## fergusonite NbTmO4, at 600 kelvin
r2SCAN results
lattice thermal conductivity (k_L): 2.8 W/(m·K)
monoisotopic lattice thermal conductivity: 2.8 W/(m·K)
phonon thermal conductivity for a grain size of 100 nm: 2.5 W/(m·K)
phonon thermal diffusivity: 0.87 mm²/s
volumetric heat capacity at constant volume: 3.22 MJ/(m³ K)
heat-capacity-weighted mean anharmonic linewidth relative to frequency (%): 5.2

## Sr3FeRhO6 in R-3c, at 300 K
r2SCAN+U results
lattice thermal conductivity (k_L): 5.6 W/(m·K)
monoisotopic lattice thermal conductivity: 5.6 W/(m·K)
phonon thermal conductivity for a grain size of 100 nm: 4.3 W/(m·K)
phonon thermal diffusivity: 2.2 mm²/s
volumetric heat capacity at constant volume: 2.57 MJ/(m³ K)
heat-capacity-weighted mean anharmonic linewidth relative to frequency (%): 2.1

## ScLu3O6 in R-3, at 600 kelvin
r2SCAN results
lattice thermal conductivity (k_L): 6.0 W/(m·K)
monoisotopic lattice thermal conductivity: 6.0 W/(m·K)
phonon thermal conductivity for a grain size of 100 nm: 3.7 W/(m·K)
phonon thermal diffusivity: 2.1 mm²/s
volumetric heat capacity at constant volume: 2.91 MJ/(m³ K)
heat-capacity-weighted mean anharmonic linewidth relative to frequency (%): 3.2

## 2H-AlCuO2 in P6_3/mmc, at 300 kelvin
r2SCAN results
lattice thermal conductivity (k_L): 64 W/(m·K)
monoisotopic lattice thermal conductivity: 65 W/(m·K)
phonon thermal conductivity for a grain size of 100 nm: 31 W/(m·K)
phonon thermal diffusivity: 22 mm²/s
volumetric heat capacity at constant volume: 2.95 MJ/(m³ K)
heat-capacity-weighted mean anharmonic linewidth relative to frequency (%): 1.4
experiment: AlCuO2 (delafossite, R-3m): thermal conductivity = 3.5 W/(m K) (298 K)

## Ba2Cu2AlF12 in P-1, at 300 K
r2SCAN results
lattice thermal conductivity (k_L): 1.8 W/(m·K)
monoisotopic lattice thermal conductivity: 1.8 W/(m·K)
phonon thermal conductivity for a grain size of 100 nm: 1.5 W/(m·K)
phonon thermal diffusivity: 0.67 mm²/s
volumetric heat capacity at constant volume: 2.71 MJ/(m³ K)
heat-capacity-weighted mean anharmonic linewidth relative to frequency (%): 3.6

## SnZnCu2Se3S in P1, at 300 kelvin
r2SCAN results
lattice thermal conductivity κ_L in the a direction: 6.0 W/(m·K)
lattice contribution to the b-axis thermal conductivity: 6.3 W/(m·K)
c-axis phonon thermal conductivity k_ph: 6.7 W/(m·K)

## V(PO4)F in C2/c, at 600 K
r2SCAN+U results
lattice thermal conductivity (k_L): 4.6 W/(m·K)
monoisotopic lattice thermal conductivity: 4.6 W/(m·K)
phonon thermal conductivity for a grain size of 100 nm: 3.9 W/(m·K)
phonon thermal diffusivity: 1.5 mm²/s
volumetric heat capacity at constant volume: 3.12 MJ/(m³ K)
heat-capacity-weighted mean anharmonic linewidth relative to frequency (%): 3.3

## Li5NBr2 in Immm, at 300 kelvin
r2SCAN results
lattice thermal conductivity κ_L in the a direction: 2.9 W/(m·K)
lattice contribution to the b-axis thermal conductivity: 2.0 W/(m·K)
c-axis phonon thermal conductivity k_ph: 1.8 W/(m·K)

## BiYO4 in P2_1/c, at 300 kelvin
r2SCAN results
lattice thermal conductivity κ_L in the a direction: 2.0 W/(m·K)
lattice contribution to the b-axis thermal conductivity: 2.8 W/(m·K)
c-axis phonon thermal conductivity k_ph: 3.3 W/(m·K)

## HgCdTe2 in P3m1, at 300 K
r2SCAN+rVV10 results
lattice thermal conductivity (k_L): 0.93 W/(m·K)
monoisotopic lattice thermal conductivity: 0.94 W/(m·K)
phonon thermal conductivity for a grain size of 100 nm: 0.70 W/(m·K)
phonon thermal diffusivity: 0.80 mm²/s
volumetric heat capacity at constant volume: 1.17 MJ/(m³ K)
heat-capacity-weighted mean anharmonic linewidth relative to frequency (%): 6.0

## VMg3O4 in Cmmm, at 300 kelvin
r2SCAN+U results
lattice thermal conductivity (k_L): 32 W/(m·K)
monoisotopic lattice thermal conductivity: 33 W/(m·K)
phonon thermal conductivity for a grain size of 100 nm: 18 W/(m·K)
phonon thermal diffusivity: 9.6 mm²/s
volumetric heat capacity at constant volume: 3.27 MJ/(m³ K)
heat-capacity-weighted mean anharmonic linewidth relative to frequency (%): 0.67

## MnMgGe2O6 in C2/c, at 600 kelvin
r2SCAN+U results
lattice thermal conductivity (k_L): 3.8 W/(m·K)
monoisotopic lattice thermal conductivity: 3.8 W/(m·K)
phonon thermal conductivity for a grain size of 100 nm: 3.0 W/(m·K)
phonon thermal diffusivity: 1.1 mm²/s
volumetric heat capacity at constant volume: 3.32 MJ/(m³ K)
heat-capacity-weighted mean anharmonic linewidth relative to frequency (%): 3.4